DFT results

A (101̄0) slab of Co₂Ni₂Cu (P3̄m1, #164) (4.3-Å-thick slab) was studied in optPBE-vdW, where its magnetic moment equals 0.94 μB per atom.
Co2Ni7PtPd2 (I4mm) was studied in DFT-PBEsol, where its magnetic moment equals 0.75 μB per atom.
The (10-10) surface of Nb2RuCo3 (P63/mmc) (12.4 Å film) was studied in DFT-PBEsol, where its magnetic moment equals 0.01 μB per atom.
Within WC, a (112̄0) slab of PdNi (P3m1, #156) (7.9-Å-thick slab) is found to have a magnetic moment of 0.53 μB per atom.
Within DFT-PBEsol, the (110) surface of Sc4TiIn5 (P4/mmm) (4.4 Å film) is found to have a magnetic moment of 0.12 μB per atom.
Within vdW-DF2, a (112̄0) slab of YMn₂Si (R3m, #160) (11.5-Å-thick slab) is found to have a magnetic moment of 0.23 μB per atom.
Within DFT-r2SCAN, a (100) slab of FeNi₆ (I4/mmm, #139) (3.7-Å-thick slab) (remark: doubtful) is found to have a magnetic moment of 1.20 μB per atom.
Within WC, a (110) slab of NbV₄Fe₅ (P4/mmm, #123) (5.9-Å-thick slab) (remark: doubtful) is found to have a magnetic moment of 0.14 μB per atom.